Calculated properties

Compound; Symmetry; System; Functional; Remark; Result; observed
cubic AgSb3; Pm-3m; -; PBE+D3; doubtful: the k-mesh, or the interpolation on it, may be too coarse; "density of states within about 0.2 eV of the Fermi level 0.576 states/eV per atom; mean Fermi velocity 7.369 10⁵ m/s"; -
InAlN2; P3m1; -0.75% biaxial strain in the (0001) plane; HSE06@PBE; -; computed smallest direct gap 2.130 eV; Al0.5In0.5N (alloy, wurtzite, P63mc): optical gap 2.56 eV (film, sputtered on sapphire, degenerate n-type 10^20-10^21 cm-3, Burstein-Moss shifted)